First-principles data

orthorhombic MnZnSnSe4 in #74, neutral vacant Zn site, 28-atom cell / DFT-PBEsol / density of states within about 0.4 eV of the Fermi level: 0.406 states/eV per atom / spin polarisation near the Fermi level: 7.07 % / net spin moment of the cell: 12.16 μB / largest spin moment on one atom: 3.424 μB
rhombohedral Co2Ni3 in #166 / DFT-PBEsol / calculated band gap: 0.0 eV
monoclinic HPbOI in #12 / r²SCAN+rVV10 / calculated band gap: 2.6 eV
tetragonal BaCaMg in #107, neutral vacant Ba site, 27-atom cell, from the pure elements / r²SCAN+rVV10 (remark: doubtful: it includes the strain energy of another functional's geometry) / defect formation energy: 1.5 eV